First-principles data

BeO (F-43m); PBEsol+D3(BJ); energy per atom referenced to the P42/mnm structure -18.48 meV per atom
O2-LiCoO₂ (P6₃mc), -1.5% biaxial strain parallel to (0001); GGA-PBEsol (remark: doubtful); mean electronic dielectric constant ε_∞ 8.655; polarization-averaged long-wavelength refractive index 2.942
MgGePBi (R3m), keeping the MgGePSb lattice; GGA-PBE (remark: doubtful); average Fermi velocity 3.602 10⁵ m/s
InSn5 (F222), +2% biaxial strain in the (001) plane; PET-OMat-S (machine-learned potential); average volume per atom 28.8 A^3/atom
Tl₂Ga₂Se₃Te (P3m1); LDA; heat of formation -0.28 eV atom⁻¹
NiZrO3 (R3c); GGA-PBEsol; net magnetic moment μ 0.00 μ_B/atom
SnPb₃Te₄ (Pm3̄m); MACE-MPA-0 (machine-learned potential); average volume per atom 34.8 A^3/atom
Cu2ZnZrS4 (I-42m); GGA-PBEsol; average volume per atom 19.4 A^3/atom